Task: estimate the r2SCAN+rVV10 result for Lu(NH<sub>3</sub>)Cl<sub>3</sub> (space group P-1).
Answer: mean net atomic charge of Lu from Bader analysis 2.15 e, mean net atomic charge of N from Bader analysis -1.26 e, mean net atomic charge of H from Bader analysis 0.44 e and mean net atomic charge of Cl from Bader analysis -0.73 e

Task: estimate the DFT-r2SCAN result for La<sub>2</sub>In<sub>5</sub>Sn (space group Pbam).
Answer: mean net atomic charge of La from Bader analysis 1.25 e, mean net atomic charge of In from Bader analysis -0.36 e and mean net atomic charge of Sn from Bader analysis -0.69 e

Task: estimate the DFT-r2SCAN result for 2H-copper(I) aluminate (space group P6<sub>3</sub>/mmc).
Answer: mean net atomic charge of Cu from Bader analysis 0.57 e, mean net atomic charge of Al from Bader analysis 2.59 e and mean net atomic charge of O from Bader analysis -1.58 e

Q: What does r2SCAN+rVV10 give for CaLa<sub>4</sub>Y<sub>3</sub>Se<sub>8</sub> (space group R-3m)?
A: The mean net atomic charge of Ca from Bader analysis is 1.42 e, the mean net atomic charge of La from Bader analysis is 1.47 e, the mean net atomic charge of Y from Bader analysis is 1.76 e and the mean net atomic charge of Se from Bader analysis is -1.57 e.

Q: What does DFT-r2SCAN give for Dy2Te4O11 (space group C2/c)?
A: The mean net atomic charge of Dy from Bader analysis is 2.29 e, the mean net atomic charge of Te from Bader analysis is 2.36 e and the mean net atomic charge of O from Bader analysis is -1.27 e.

Q: What does r2SCAN+U give for Cr4OF11 (space group P-1)?
A: The mean net atomic charge of Cr from Bader analysis is 2.12 e, the mean net atomic charge of O from Bader analysis is -0.81 e and the mean net atomic charge of F from Bader analysis is -0.70 e.

Task: estimate the r2SCAN+rVV10 result for Sb4As3 (space group R-3m).
Answer: mean net atomic charge of Sb from Bader analysis 0.27 e and mean net atomic charge of As from Bader analysis -0.36 e

Q: What does r2SCAN+U give for NaLi<sub>2</sub>NpBr<sub>6</sub> (space group R3)?
A: The mean net atomic charge of Na from Bader analysis is 0.88 e, the mean net atomic charge of Li from Bader analysis is 0.92 e, the mean net atomic charge of Np from Bader analysis is 2.01 e and the mean net atomic charge of Br from Bader analysis is -0.79 e.

Q: What does DFT-r2SCAN give for Sr<sub>2</sub>PtRhN<sub>2</sub> (space group Pmmm)?
A: The mean net atomic charge of Sr from Bader analysis is 1.46 e, the mean net atomic charge of Pt from Bader analysis is -0.16 e, the mean net atomic charge of Rh from Bader analysis is -0.19 e and the mean net atomic charge of N from Bader analysis is -1.29 e.

Q: What does DFT-r2SCAN give for Nb<sub>2</sub>Ni<sub>9</sub>Al (space group P4/mmm)?
A: The mean net atomic charge of Nb from Bader analysis is 1.27 e, the mean net atomic charge of Ni from Bader analysis is -0.50 e and the mean net atomic charge of Al from Bader analysis is 1.93 e.

Q: What does DFT-r2SCAN give for CsRb<sub>2</sub>GdF<sub>6</sub> (space group C2/m)?
A: The mean net atomic charge of Cs from Bader analysis is 0.92 e, the mean net atomic charge of Rb from Bader analysis is 0.91 e, the mean net atomic charge of Gd from Bader analysis is 2.30 e and the mean net atomic charge of F from Bader analysis is -0.84 e.

Q: What does DFT-r2SCAN give for Sc<sub>2</sub>Hf<sub>3</sub>ZrN<sub>6</sub> (space group C2/m)?
A: The mean net atomic charge of Sc from Bader analysis is 1.76 e, the mean net atomic charge of Hf from Bader analysis is 2.13 e, the mean net atomic charge of Zr from Bader analysis is 1.97 e and the mean net atomic charge of N from Bader analysis is -1.98 e.

Q: What does DFT-r2SCAN give for lithium persulfide (Li<sub>2</sub>S<sub>2</sub>) (space group P4<sub>2</sub>/mnm)?
A: The mean net atomic charge of Li from Bader analysis is 0.88 e and the mean net atomic charge of S from Bader analysis is -0.88 e.

Q: What does DFT-r2SCAN give for LaAuGa (space group Imm2)?
A: The mean net atomic charge of La from Bader analysis is 1.55 e, the mean net atomic charge of Au from Bader analysis is -1.27 e and the mean net atomic charge of Ga from Bader analysis is -0.27 e.

Q: What does r2SCAN+rVV10 give for C12H14FeN4O6 (space group P-1)?
A: The mean net atomic charge of Fe from Bader analysis is 1.61 e, the mean net atomic charge of C from Bader analysis is 0.65 e, the mean net atomic charge of O from Bader analysis is -1.27 e, the mean net atomic charge of N from Bader analysis is -1.29 e and the mean net atomic charge of H from Bader analysis is 0.24 e.

Task: estimate the DFT-r2SCAN result for Ag2SbS3 (space group Immm).
Answer: mean net atomic charge of Ag from Bader analysis 0.52 e, mean net atomic charge of Sb from Bader analysis 1.35 e and mean net atomic charge of S from Bader analysis -0.79 e